Computed values

1. Sc₃MgGa₂ in P4/mmm: HSE06 hybrid DFT (remark: without LO-TO splitting) highest phonon wavenumber at q = 0 (without LO–TO splitting) 270 cm^-1
2. Sn₂GeSi in P6̄m2: HSE06 hybrid DFT (remark: without LO-TO splitting) highest phonon wavenumber at q = 0 (without LO–TO splitting) 442 cm^-1
3. NbPt₂Ag in P4/mmm: GGA-PBEsol ΔEf -0.33 eV per atom
4. Ta4CP in C2/m: HSE06 hybrid DFT cell volume per atom 15.4 Å^3/atom